DFT-PBEsol predicts that disodium sulfide [P63/mmc] has a mass density of 2.155 g/cm³, a mean distance to the closest neighbouring atom of 2.825 Å, a unit-cell parameter a of 4.633 Å and a mean first-shell distance at the Na site of 3.059 Å. Experimentally, Na2S (C1, Fm-3m) has a density of 1.856 g/cm³.

PBE+U predicts that GdAu2Ga2 [P4/nmm] has a unit-cell parameter a of 4.320 Å and a unit cell dimension c of 10.92 Å.

r2SCAN+rVV10 predicts that Zn4Sn2SiGeO12 [R3] has an average volume per atom of 10.0 Å3/atom.

DFT-PBE gives Cu2InAlO4 [C2/m] an average volume per atom of 12.3 Å3/atom.

LDA (VWN) gives stannic oxide [P42/nmc] a computed electronic band gap of 1.06 eV. Experiment gives SnO2 (tetragonal, P42/mnm) a band gap of 3.6 eV.

HSE06@PBE gives SrMg2Bi2 [P-3m1] a computed electronic band gap of 1.18 eV.

EAM (force field) predicts that CuZr [Cm] (-1% biaxial strain in the (100) plane) (remark: doubtful: it relaxed to a cell whose proportions differ from the given one's by over 8%) has an elastic strain energy of 1.672 meV atom⁻¹ and a mean in-plane normal stress in the tension-positive convention of -1.444 GPa.

DFT-PBEsol predicts that Ag5NiSn2 [Pm] (+1.2% equibiaxial strain in (100)) has a maximum first-shell Ni–neighbour separation r_max of 3.092 Å and a strain perpendicular to the (100) plane of -1.404 %.

optB88-vdW predicts that HfTiNbN3 [P3m1] ((0001) in-plane biaxial strain of -2.4%, no out-of-plane cell relaxation) has a D(E) averaged from about 0.2 eV below to about 0.2 eV above E_F of 0.395 states/eV per atom, an elastic strain energy of 25.50 meV atom⁻¹ and a mean in-plane normal stress in the tension-positive convention of -16.65 GPa.

rev-vdW-DF2 predicts that SnGeS4 [P-3m1] (+3.38% shear strain between [11-20] and [0001]) has a mean distance to the closest neighbouring atom of 2.508 Å, a minimum first-shell coordination distance d_min of S of 2.462 Å and a maximum first-shell S–neighbour separation r_max of 2.566 Å.

PET-OMat-S (machine-learned potential) gives GaBP2 [I212121] an average volume per atom of 15.8 Å3/atom.

DFT-PBEsol gives VMoS5 [I4mm] a mass density of 2.467 g/cm³, a mean distance to the closest neighbouring atom of 2.190 Å, a unit-cell parameter a of 6.170 Å, a unit cell dimension c of 10.86 Å and a mean distance between the sulfur site and the 2 closest atoms of 2.233 Å.

DFT-PBEsol predicts that pyrite-type HAlO2 has a m_e* of 0.37 m₀.

HSE06@PBE predicts that MoSeTe [R3m] has a computed electronic band gap of 0.92 eV.

RPBE predicts that yttrium orthoniobate [P-4m2] (remark: doubtful) has a m_e* of 0.60 m₀.

DFT-PBEsol predicts that TiIrNi2Si8 [Cmmm] has an average volume per atom of 14.2 Å3/atom.